We ran DFT-PBEsol on a single Ru adatom at a type-A step edge (square microfacet) of Hf(0001) (remark: the same calculation in r2SCAN+rVV10 missed its lab check on barriers) and found that its energy barrier for adatom hops across the upper terrace is 0.411 eV, its hopping activation energy along the base of the step is 0.875 eV, its step-descent barrier by hopping, from the upper step edge is 0.529 eV, its Ehrlich–Schwöbel barrier via hopping (saddle-point energy at the step minus that on the terrace) is -0.040 eV, its exchange barrier for interlayer transport down the step, measured from the upper-edge site is 0.418 eV and its ES barrier for descent by exchange, E_saddle(step) − E_saddle(terrace) is -0.151 eV.